Calculated properties

- amorphous In-Ga-Zn-O (In:Ga:Zn = 5:1:6), 6 Ga atoms, non-defective cell, melt-quench realization 6: r²SCAN (remark: not checked against measurements; a learned potential made the glass) average initial-state Ga 1s binding energy shift of the 5 atoms coordinated by 4 O, relative to the average over all Ga atoms -0.01 eV
- a-GaZnO (Ga:Zn = 1:2), 24 Ga atoms, non-defective cell, melt-quench realization 3: r²SCAN (remark: not checked against measurements; a learned potential made the glass) average initial-state Ga 1s binding energy shift of the 23 atoms coordinated by 4 O, relative to the average over all Ga atoms 0.00 eV